First-principles data

[r²SCAN+rVV10] BaCoSn (P4/nmm): bulk modulus B0 = 37 GPa
[r²SCAN+rVV10] rhombohedral S3 Se1 Sn2 (R-3m): bulk modulus B0 = 34 GPa
[r²SCAN+rVV10] rhombohedral S2 Se4 Ta2 V1 (R3m): bulk modulus B0 = 48 GPa
[r2SCAN] rhombohedral Cr3 Cu2 S8 Sb1 (R-3m): bulk modulus B0 = 93 GPa
[r2SCAN] tetragonal Ca1 Cu2 F6 (I4/mmm): bulk modulus B0 = 91 GPa
[r²SCAN+U] monoclinic Ba1 Ca1 F7 V1 (P2_1/c): bulk modulus B0 = 57 GPa
[r2SCAN] trigonal B1 Ge6 Ta10 (P-31m): bulk modulus B0 = 217 GPa
[r²SCAN+rVV10] SnHPO3 (Cc): bulk modulus B0 = 22 GPa